DFT results

We ran r²SCAN on the Σ5 (310)[001] symmetric tilt coincidence-site-lattice boundary in CsCl-type NiAl with W occupying the Al site (substitutional at the most open Al site, one solute per 0.78 nm²) (remark: not checked against measurements) and found that its segregation energy from a substitutional site in bulk NiAl (negative if bound) is -0.33 eV.